At the harmonic transition-state theory on optB88-vdW//rev-vdW-DF2 level, HCOOH* dissociation to COOH* + H* on CO/Ru(0001) with 5.9 CO species/nm² (1.02 nm² cell) (remark: the same calculation in rev-vdW-DF2 missed its lab check on clean surfaces' barriers; the barrier may be too high, as the path starts above the reactants' lowest state; any barrier to entering the layer is left out) shows a log10 of the unblocked reaction probability per gas-surface encounter at 300 °C (no blocking by the layer) of -0.4.

At the harmonic transition-state theory on RPBE//rev-vdW-DF2 level, N2H4* → 2 NH2* on Cp-precovered Rh(111) (1.3 Cp/nm²) (1.57 nm² cell) (remark: any barrier to entering the layer is left out) shows a log10 of the unblocked reaction probability per gas-surface encounter at 300 °C (no blocking by the layer) of -3.6.

At the harmonic transition-state theory on RPBE//rev-vdW-DF2 level, MoO2Br2* dissociation to MoOBr2* + O* on NH/Mo(321) with 12.6 NH species/nm² (1.11 nm² cell) (remark: the barrier may be far too high, as the top wasn't joined to the reactant; no saddle, as the path falls straight to the products; may be too fast, as any rise to the separated fragments isn't counted) shows a log10 of the unblocked reaction probability per gas-surface encounter at 300 °C (no blocking by the layer) of 0.0.